* Ga substituting for Al at the 180° domain wall on (11-20) in wurtzite AlN, armchair inversion domain boundary, charge state 0, one defect per 107 Å² of wall area: r2SCAN+rVV10 shortest bond of Ga (at its best place at the wall) 1.94 Å, Bader charge of Ga (at its best place at the wall) 1.66 e, shortest bond of Ga (in its preferred domain) 1.94 Å, Bader charge of Ga (in its preferred domain) 1.66 e
* Al(CH3)F on Mo(111): r2SCAN+rVV10//rev-vdW-DF2 (remark: the same calculation in rev-vdW-DF2 missed its lab check; some starts fell apart, so it may be short-lived) formation energy (against Al(s), CH4(g), HF(g) and H2(g)) -3.36 eV
* a free-standing (001) film of 6 cation layers cut from tetragonal (P42/nmc) Hf0.5Zr0.5O2, indexed on a 3.6 × 3.6 × 5.2 Å cell, Hf and Zr in alternate planes, in-plane lattice relaxed, with areas as cut, bare: r2SCAN+rVV10 (remark: not checked against measurements; the film left that phase as it relaxed, and what it became depends on the search) mean bond length of O bound to 2 cations (at the surface) 1.98 Å, mean Bader charge of O bound to 2 cations (at the surface) -1.24 e, mean bond length of O bound to 4 cations (at the surface) 2.21 Å, mean Bader charge of O bound to 4 cations (at the surface) -1.37 e
* non-crystalline In-Ga oxide of metal composition In:Ga = 1:1, O atom (bonded to 3 In and 1 Ga; 2.94 Å from the defect) at an O vacancy holding one H (charge -1; as H on metal; the missing O was bonded to 1 In and 2 Ga; nearest metals Ga at 1.9 Å, Ga at 2.0 Å, In at 2.2 Å, In at 3.1 Å and Ga at 3.2 Å): r²SCAN (remark: not checked against measurements; a learned potential made the glass; it may ionize in a larger cell; metals trap two of the electrons, and in HSE06 such forms are almost never as stable as charge +1; without the cell's charged background, about 0.2 eV higher per unit of positive charge; with the core hole its sign may differ) initial-state O 1s binding-energy shift (relative to its element's mean in the defect-free film) -0.52 eV, initial-state O 1s binding-energy shift (relative to the same atom without the defect) -0.19 eV
* SiH3OC(CH3)(CHC(CH3)(O)) on NiSi(111), mixed Ni/Si termination: r2SCAN+rVV10//rev-vdW-DF2 (remark: the same calculation in rev-vdW-DF2 missed its lab check; a lower, chelated state may have been missed) adsorption energy (negative if bound) -2.37 eV, formation energy (against CH4(g), H2O(g), SiH4(g) and H2(g)) 3.46 eV
* gaseous SiCp⁻, singlet, rearranged, anion of: (cyclopentadienyl)silicon: r2SCAN-D4//ωB97X-D3(BJ) (remark: a ground state's spin is unsure) electronic energy of the triplet relative to the singlet -0.04 eV
* amorphous Al2O3 film on amorphous InGaZnO4, model's 3 O atoms bonded to two Al and one Ga in the amorphous Al2O3 in a stack: PBEsol on HSE06 geometries (remark: atoms' shifts narrowly missed their lab check; one small model of the interface; the band offset between the layers probably has the wrong sign) mean initial-state O 1s binding-energy shift (relative to the mean line inside the amorphous InGaZnO4) -0.82 eV, lowest initial-state O 1s binding-energy shift (relative to the mean line inside the amorphous InGaZnO4) -1.29 eV, highest initial-state O 1s binding-energy shift (relative to the mean line inside the amorphous InGaZnO4) -0.09 eV
* GaSb, substitutional germanium on the gallium site (Ge_Ga), 1×10²⁰ cm⁻³ of defects in the +1 charge state, neglecting phonon-carrier scattering: r2SCAN + T-matrix and Boltzmann transport (remark: this method missed its lab check on dopants that give free carriers; the defect's scattering is probably a little low; the change in the bonds probably reaches beyond the atoms calculated) lattice thermal conductivity at 300 K (free paths limited by boundaries to 20 nm) 4.39 W/(m K), lattice thermal conductivity at 300 K (free paths limited by boundaries to 100 nm) 10.3 W/(m K), lattice thermal conductivity at 300 K (free paths limited by boundaries to 1000 nm) 22.0 W/(m K)